Computed values

ScPd2Au [P4/mmm]; PET-OMat-S (machine-learned potential); GH 61.51 GPa; Young's modulus (Voigt–Reuss–Hill average) 160.6 GPa; elastic stiffness c11 198.4 GPa; elastic stiffness c12 108.9 GPa; elastic stiffness c13 106.0 GPa; elastic stiffness c33 201.8 GPa
Nb₄Pd [C2/m]; MACE-MPA-0 (machine-learned potential); GH 51.57 GPa; Young's modulus (Voigt–Reuss–Hill average) 142.0 GPa; isotropic Poisson ratio (VRH) 0.377; longitudinal acoustic velocity (polycrystalline average) 5.369 km s⁻¹; transverse elastic wave velocity in the polycrystal 2.390 km s⁻¹; Debye temperature from elastic constants 308.7 K
YPtInAl4 [P4/mmm]; SevenNet-l3i5 (machine-learned potential); GH 30.76 GPa; Young's modulus (Voigt–Reuss–Hill average) 83.14 GPa; elastic stiffness c11 149.1 GPa; elastic stiffness c12 61.87 GPa; elastic stiffness c13 70.08 GPa; elastic stiffness c33 135.9 GPa
CoMn₇ [Fm-3m]; HSE06 (remark: doubtful); GH 36.73 GPa; Young's modulus (Voigt–Reuss–Hill average) 87.50 GPa; elastic stiffness c11 65.72 GPa; elastic stiffness c12 37.95 GPa; elastic stiffness c44 68.78 GPa; isotropic Poisson ratio (VRH) 0.191
TiAgAl₂ [Fm-3m]; PET-OMat-S (machine-learned potential); GH 29.83 GPa; Young's modulus (Voigt–Reuss–Hill average) 81.25 GPa; elastic stiffness c11 119.5 GPa; elastic stiffness c12 87.30 GPa; elastic stiffness c44 45.00 GPa; isotropic Poisson ratio (VRH) 0.362
Mg₂AgSb [Fm-3m]; PBEsol; GH 21.57 GPa; Young's modulus (Voigt–Reuss–Hill average) 57.50 GPa; elastic stiffness c11 91.17 GPa; elastic stiffness c12 40.43 GPa; elastic stiffness c44 19.35 GPa; isotropic Poisson ratio (VRH) 0.333
YAlN₂ [P3m1]; PET-OMat-S (machine-learned potential); GH 41.00 GPa; Young's modulus (Voigt–Reuss–Hill average) 111.2 GPa; elastic stiffness c11 181.8 GPa; elastic stiffness c12 94.21 GPa; elastic stiffness c13 103.6 GPa; elastic stiffness c33 197.6 GPa
BeAg₂SiS₄ [I-42m]; MACE-MPA-0 (machine-learned potential); GH 23.02 GPa; Young's modulus (Voigt–Reuss–Hill average) 61.71 GPa; elastic stiffness c11 79.60 GPa; elastic stiffness c12 53.04 GPa; elastic stiffness c13 54.38 GPa; elastic stiffness c33 102.5 GPa
AlIn₃P₄ [Cm]; r2SCAN; GH 37.53 GPa; Young's modulus (Voigt–Reuss–Hill average) 96.11 GPa; max. Γ phonon freq. (computed cell) 397.0 cm^-1; enthalpy of mixing ΔH_mix from the P63mc end members InP and AlP 16.95 meV atom⁻¹; isotropic Poisson ratio (VRH) 0.281; HV (empirical estimate) 5.667 GPa
HfPdGe [P6₃mc]; PET-MAD-S 1.6 (machine-learned potential); GH 58.53 GPa; Young's modulus (Voigt–Reuss–Hill average) 155.1 GPa; elastic stiffness c11 243.0 GPa; elastic stiffness c12 156.5 GPa; elastic stiffness c13 88.66 GPa; elastic stiffness c33 199.9 GPa
Ti₄Nb₇Mo [I4/mmm]; SevenNet-l3i5 (machine-learned potential); GH 15.11 GPa; Young's modulus (Voigt–Reuss–Hill average) 43.84 GPa; elastic stiffness c11 170.1 GPa; elastic stiffness c12 147.8 GPa; elastic stiffness c13 130.8 GPa; elastic stiffness c33 179.1 GPa
Rb₂ThPbSeS₃ [Pm]; PBEsol; GH 20.80 GPa; Young's modulus (Voigt–Reuss–Hill average) 52.71 GPa; isotropic Poisson ratio (VRH) 0.267; longitudinal acoustic velocity (polycrystalline average) 3.478 km s⁻¹; transverse elastic wave velocity in the polycrystal 1.960 km s⁻¹
Hg₃Cd₃S₅Se [P3m1]; PBEsol; GH 15.84 GPa; Young's modulus (Voigt–Reuss–Hill average) 43.60 GPa; elastic stiffness c11 80.74 GPa; elastic stiffness c12 50.90 GPa; elastic stiffness c13 43.24 GPa; elastic stiffness c33 91.41 GPa
CdZn₄S₂Te₃ [R3m]; Stillinger-Weber (force field); GH 31.46 GPa; Young's modulus (Voigt–Reuss–Hill average) 82.74 GPa; elastic stiffness c11 130.1 GPa; elastic stiffness c12 59.06 GPa; elastic stiffness c13 46.30 GPa; elastic stiffness c33 111.7 GPa
Y3InO [Pm-3m]; MACE-MPA-0 (machine-learned potential); GH 46.38 GPa; Young's modulus (Voigt–Reuss–Hill average) 114.2 GPa; elastic stiffness c11 127.0 GPa; elastic stiffness c12 42.62 GPa; elastic stiffness c44 49.43 GPa; isotropic Poisson ratio (VRH) 0.231
Li3TaTe4 [P-43m]; PET-OMat-S (machine-learned potential); GH 2.60 GPa; Young's modulus (Voigt–Reuss–Hill average) 7.00 GPa; elastic stiffness c11 19.44 GPa; elastic stiffness c12 1.60 GPa; elastic stiffness c44 0.75 GPa; isotropic Poisson ratio (VRH) 0.345
Mg3Y2O6 [R3m]; MACE-MPA-0+D3(BJ) (machine-learned potential); GH 43.12 GPa; Young's modulus (Voigt–Reuss–Hill average) 113.0 GPa; elastic stiffness c11 170.4 GPa; elastic stiffness c12 96.20 GPa; elastic stiffness c13 59.48 GPa; elastic stiffness c33 139.1 GPa
CsKNa₂Te₂ [P-3m1]; PET-OMAD-S+D3(BJ) (machine-learned potential); GH 13.49 GPa; Young's modulus (Voigt–Reuss–Hill average) 32.54 GPa; elastic stiffness c11 45.15 GPa; elastic stiffness c12 12.55 GPa; elastic stiffness c13 10.12 GPa; elastic stiffness c33 21.51 GPa
TaAlRu₃ [Cmcm]; PET-MAD-S 1.6 (machine-learned potential); GH 123.8 GPa; Young's modulus (Voigt–Reuss–Hill average) 316.5 GPa; isotropic Poisson ratio (VRH) 0.278; longitudinal acoustic velocity (polycrystalline average) 5.848 km s⁻¹; transverse elastic wave velocity in the polycrystal 3.242 km s⁻¹; Debye temperature from elastic constants 441.8 K
Cu₂CdSnTe₃S [Cm]; PET-OMat-S (machine-learned potential); GH 19.00 GPa; Young's modulus (Voigt–Reuss–Hill average) 50.25 GPa; max. Γ phonon freq. (computed cell) 273.1 cm^-1; enthalpy of mixing ΔH_mix from the I-42m end members Cu₂CdSnTe₄ and Cu₂CdSnS₄ 14.85 meV atom⁻¹; isotropic Poisson ratio (VRH) 0.322; longitudinal acoustic velocity (polycrystalline average) 3.584 km s⁻¹
TiAu4Zn3 [P4/mmm]; PET-OMAD-S (machine-learned potential); GH 27.85 GPa; Young's modulus (Voigt–Reuss–Hill average) 78.13 GPa; elastic stiffness c11 204.8 GPa; elastic stiffness c12 71.85 GPa; elastic stiffness c13 126.5 GPa; elastic stiffness c33 146.3 GPa
In₂Ga₅P₄As₃ [Cm]; PET-OMAD-S (machine-learned potential); GH 36.64 GPa; Young's modulus (Voigt–Reuss–Hill average) 93.04 GPa; isotropic Poisson ratio (VRH) 0.270; HV (empirical estimate) 5.532 GPa; longitudinal acoustic velocity (polycrystalline average) 4.887 km s⁻¹; transverse elastic wave velocity in the polycrystal 2.744 km s⁻¹
Sr₂YLaIr [P4/mmm]; PET-MAD-S 1.6 (machine-learned potential); GH 14.35 GPa; Young's modulus (Voigt–Reuss–Hill average) 37.72 GPa; elastic stiffness c11 59.43 GPa; elastic stiffness c12 5.85 GPa; elastic stiffness c13 29.26 GPa; elastic stiffness c33 70.48 GPa
YScIn₂N₄ [I-4m2]; SevenNet-l3i5 (machine-learned potential); GH 83.58 GPa; Young's modulus (Voigt–Reuss–Hill average) 214.7 GPa; elastic stiffness c11 254.4 GPa; elastic stiffness c12 99.12 GPa; elastic stiffness c13 125.0 GPa; elastic stiffness c33 297.4 GPa